## NiVCl6 [R3, no. 146]
r2SCAN+U results
remark: the magnetic order is undecided
net spin moment: 0.12 μB per atom